Calculated properties

When the deposition of Mo(s) from MoI<sub>4</sub>(g) and 4/3 BH<sub>3</sub>(g), releasing 4/3 BI<sub>3</sub>(g) and 2 H<sub>2</sub>(g) is calculated with CCSD(T) with measured sublimation enthalpies, the ΔH<sub>r</sub> at 298 K is -2.08 eV.
We ran CCSD(T) with measured sublimation enthalpies on the reaction RuCp2(g) + 10 HCOOH(g) → Ru(s) + 20 CO(g) + 15 H2(g) and found that its ΔH<sub>r</sub> at 298 K is 13.51 eV.